{"compound": "FeIn2Se3S", "space_group": "P2_1/m, no. 11", "method": "r2SCAN+rVV10", "net magnetic moment [μB per atom]": 0.00}
{"compound": "Zn2Au2O3", "space_group": "C2/c", "method": "r2SCAN meta-GGA", "calculated band gap [eV]": 1.00}
{"compound": "GeSe", "space_group": "P213", "method": "r2SCAN meta-GGA", "net magnetic moment [μB per atom]": 0.00}
{"compound": "Ac2Fe3Si4", "space_group": "Cmcm", "method": "r2SCAN meta-GGA", "largest atomic moment [μB]": 2.42, "magnetisation [T]": 0.00, "size of the spin polarisation at Fermi level [%]": 0.00, "lead of parallel spins over the best other order [meV per magnetic atom]": -61}
{"compound": "K2FeTe2", "space_group": "Ibam, no. 72", "method": "r2SCAN meta-GGA", "formation energy [eV per atom]": -0.85}
{"compound": "Co2NbSi", "space_group": "Fm-3m, no. 225", "method": "r2SCAN meta-GGA", "net magnetic moment [μB per atom]": 0.73}
{"compound": "CrWO3 (01-12) surface", "space_group": "R-3, no. 148", "method": "r2SCAN+U", "surface energy [J/m²]": 1.55}
{"compound": "K5Ag4TbCu4F32", "space_group": "P4", "system": "(110) surface", "method": "r2SCAN meta-GGA", "surface energy [J/m²]": 0.30}
{"compound": "AgScS2", "space_group": "P3m1, no. 156", "method": "QSGW with the vertex", "band gap by QSGW with the vertex [eV]": 2.93, "least direct gap by QSGW with the vertex [eV]": 3.35}
{"compound": "TlFeO(CO3)", "space_group": "Pbcm, no. 57", "method": "r2SCAN+U", "density [g/cm³]": 5.18, "energy above competing phases [meV/atom]": 61}
{"compound": "Ga2O(CN2)2", "space_group": "P-3, no. 147", "method": "r2SCAN+rVV10", "net magnetic moment [μB per atom]": 0.00}
{"compound": "LaHf3As4", "space_group": "P6_3/mmc, no. 194", "method": "r2SCAN+rVV10", "density [g/cm³]": 9.30, "energy above competing phases [meV/atom]": 70, "cohesive energy [eV/atom]": 5.84, "states at Fermi level [per eV per atom]": 0.33}